Computed values

## NbSi (space group Cmcm, orthorhombic)
r2SCAN meta-GGA results
width of the hyperbolic energy window: 0.00 eV
metric chroma (C*): 5
CIELAB lightness: 77
color coordinate a*: -1
colour coordinate b*: 5
smallest principal value of ħω_p: 4.69 eV

## Th3In (space group Pm-3m, cubic)
r2SCAN meta-GGA results
width of the hyperbolic energy window: 0.00 eV
metric chroma (C*): 0.0
CIELAB lightness: 88
color coordinate a*: 0.00
colour coordinate b*: 0.0
smallest principal value of ħω_p: 4.31 eV

## CdSbP (space group R3m, rhombohedral)
r2SCAN meta-GGA results
width of the hyperbolic energy window: 0.00 eV
metric chroma (C*): 8
CIELAB lightness: 84
color coordinate a*: -3
colour coordinate b*: 8
smallest principal value of ħω_p: 6.27 eV

## MgNbPd6 (space group P4/mmm)
r2SCAN meta-GGA results
width of the hyperbolic energy window: 0.07 eV
metric chroma (C*): 2
CIELAB lightness: 83
color coordinate a*: -1
colour coordinate b*: 1
smallest principal value of ħω_p: 2.36 eV

## HfZr2Bi3 (space group Cmcm)
r2SCAN meta-GGA results
width of the hyperbolic energy window: 0.00 eV
metric chroma (C*): 4
CIELAB lightness: 76
color coordinate a*: -1
colour coordinate b*: 4
smallest principal value of ħω_p: 1.92 eV

## Au2TeSe2 (space group C2/m)
r²SCAN+rVV10 results
width of the hyperbolic energy window: 0.00 eV
metric chroma (C*): 1
CIELAB lightness: 80.6
color coordinate a*: -1
colour coordinate b*: 1
smallest principal value of ħω_p: 3.01 eV

## Cs2RbAu7 (space group Cmmm, orthorhombic)
r2SCAN meta-GGA results
width of the hyperbolic energy window: 0.00 eV
metric chroma (C*): 12.5
CIELAB lightness: 66
color coordinate a*: 1
colour coordinate b*: -12
smallest principal value of ħω_p: 2.44 eV

## TiTe5 (space group Cmcm)
r2SCAN meta-GGA results
width of the hyperbolic energy window: 0.00 eV
metric chroma (C*): 3
CIELAB lightness: 74
color coordinate a*: 0.00
colour coordinate b*: 3
smallest principal value of ħω_p: 0.36 eV

## Zr4AlC3 (space group P63/mmc, hexagonal)
r2SCAN meta-GGA results
width of the hyperbolic energy window: 0.00 eV
metric chroma (C*): 3
CIELAB lightness: 74
color coordinate a*: 3
colour coordinate b*: 2
smallest principal value of ħω_p: 1.62 eV

## Mn4Co5Ga (space group P4/mmm, tetragonal)
r2SCAN meta-GGA results
width of the hyperbolic energy window: 0.00 eV
metric chroma (C*): 6
CIELAB lightness: 74
color coordinate a*: 0.00
colour coordinate b*: -6
smallest principal value of ħω_p: 0.34 eV

## ZrIr3Si2 (space group C2/m)
r²SCAN+rVV10 results
width of the hyperbolic energy window: 0.00 eV
metric chroma (C*): 1
CIELAB lightness: 75
color coordinate a*: -1
colour coordinate b*: 1
smallest principal value of ħω_p: 1.71 eV

## SrMg3Ga2 (space group C2/m, monoclinic)
r2SCAN meta-GGA results
width of the hyperbolic energy window: 0.00 eV
metric chroma (C*): 1
CIELAB lightness: 82
color coordinate a*: 1
colour coordinate b*: -1
smallest principal value of ħω_p: 2.92 eV

## Fe8Al3 (space group R-3m, rhombohedral)
r2SCAN meta-GGA results
width of the hyperbolic energy window: 0.00 eV
metric chroma (C*): 6
CIELAB lightness: 79
color coordinate a*: 1
colour coordinate b*: 6
smallest principal value of ħω_p: 5.58 eV

## Zr5Si3C (space group P63/mcm, hexagonal)
r2SCAN meta-GGA results
width of the hyperbolic energy window: 0.00 eV
metric chroma (C*): 2
CIELAB lightness: 75
color coordinate a*: -2
colour coordinate b*: -1
smallest principal value of ħω_p: 2.33 eV

## YZr3Ir2 (space group Pmc21, orthorhombic)
r2SCAN meta-GGA results
width of the hyperbolic energy window: 0.00 eV
metric chroma (C*): 4
CIELAB lightness: 74
color coordinate a*: 1
colour coordinate b*: 4
smallest principal value of ħω_p: 2.40 eV

## Ge5As2Te8 (space group P-3m1)
r²SCAN+rVV10 results
width of the hyperbolic energy window: 0.00 eV
metric chroma (C*): 2
CIELAB lightness: 91
color coordinate a*: -1
colour coordinate b*: -1
solar absorptance of a flat surface: 23 %